PBEsol run on FrAg₃S₂ (No. 164) finished: hole mass (harmonic mean over directions) = 0.553 m_e, shear modulus (Hill average) = 7.49 GPa, Young's modulus (Hill average) = 18.83 GPa, elastic constant C11 = 34.53 GPa, elastic constant C12 = 12.83 GPa
mBEEF run on YLu₂Hg₃ (No. 123) finished: density of states within about 0.2 eV of the Fermi level = 0.590 states/eV per atom